Mn4CuC2As (P-6m2) by DFT-PBEsol → B0 184 GPa
SbCl5 (P21/c) by PET-OMat-S (machine-learned potential) (remark: doubtful: it includes the strain energy of another functional's geometry) → E_form -0.86 eV atom⁻¹
Pt2Zr2O (P4/mmm) by BEEF-vdW → single-crystal elastic constant C33 262.6 GPa, single-crystal elastic constant C44 46.04 GPa, Poisson's ratio from the Hill-averaged bulk and shear moduli 0.368, longitudinal wave velocity of the polycrystalline aggregate 4.412 km/s, polycrystalline shear wave velocity 2.016 km/s, ΘD (elastic) 266.1 K
InAu2Sb3 (Imm2) by DFT (r2SCAN) → near-Fermi-level density of states (DOS, window half-width ≈ 0.2 eV) 0.430 states/eV per atom